Simulation summary

Calculations on orthorhombic BeLiRbTe₂ [No. 67] with r2SCAN+rVV10 yield a density of 4.25 g/cm³, an energy above competing phases of -17 meV/atom and a cohesive energy of 3.22 eV/atom.
Calculations on monoclinic Ag₂S₃Si [No. 14] with r2SCAN yield a net moment of 0.00 μB per atom.
Calculations on Ga2SiS [I-42d] with r2SCAN yield an electron-phonon coupling λ with 0.1 holes per atom in r2SCAN of 1.16, a logarithmic mean energy of the phonons that couple with 0.1 holes per atom in r2SCAN of 14.7 meV, a superconducting temperature by anisotropic theory with 0.1 holes per atom in r2SCAN of 15.1 K and a superconducting temperature with 0.1 holes per atom in r2SCAN of 14.9 K.
Calculations on orthorhombic Dy₆Si₂Tl [No. 71] with r2SCAN (remark: 4f levels left out) yield a calculated band gap of 0.00 eV.
Calculations on the (0001) surface of Y2N [P-3m1] with r2SCAN+rVV10 yield a work function of 4.01 eV.
With r2SCAN, we obtain for the (100) surface of Hf4Al5 [I4/mmm] a work function of 3.61 eV.
With Boltzmann equation in r2SCAN+U, we obtain for Li5Ni2O2F5 [I4/mmm] a share of the lattice thermal conductivity that is tunnelling between modes at 300 K by the Boltzmann equation in r2SCAN+U of 9.96 % and a mean width of the phonons, as a share of their frequency, at 300 K by the Boltzmann equation in r2SCAN+U of 4.89 %.
With r2SCAN, we obtain for monoclinic CuKTe₂ [No. 14] a net moment of 0.00 μB per atom.